Computed values

BiAsTe2S [No. 10] / PET-MAD-S 1.6+D3(BJ) (machine-learned potential) / bulk modulus 28 GPa
WAlS4 [No. 65], shear strain of +3.6% between the [100] and [001] directions / optB88-vdW (remark: without LO-TO splitting) / highest zone-center phonon 439 cm-1